First-principles data

At the HSE06 ΔSCF on r²SCAN+rVV10 geometries level, an O atom (in C6H17HfN2O; bonded to H and Hf; accepting an H bond from O) of the adsorbed product of the step O-Hf(NEtMe)3* + H2O → O-Hf(NEtMe)2(OH)* + HNEtMe (earlier: Hf(NEtMe)4 binds at O-H and loses NEtMe as HNEtMe) on hydroxylated α-Al2O3(0001) (15.3 bridging OH/nm²) (adsorbed at an areal density of 0.73/nm²) (remark: not checked against measurements; the product may have lower forms) shows an O 1s XPS peak shift in binding energy, referenced to O with 2 bonded H neighbours in H2O vapour of -4.83 eV.
According to HSE06 ΔSCF on r²SCAN geometries, an O atom (of a hydroxyl; neighbours Ga at 1.90 Å (which has 4 O), Zn at 2.07 Å (5 O); H at 0.978 Å; 0.98 Å from the defect) at interstitial H (charge +1; as a hydroxyl; nearest metals Ga at 2.4 Å, Zn at 2.6 Å, Zn at 2.8 Å, Ga at 2.8 Å and In at 3.0 Å) in amorphous In-Ga-Zn oxide (In:Ga:Zn = 1:1:2) (remark: a learned potential made the glass; without the cell's charged background, about 0.2 eV higher per unit of positive charge) has an O 1s XPS binding energy shift vs. the mean over O atoms in the defect-free film of 2.02 eV.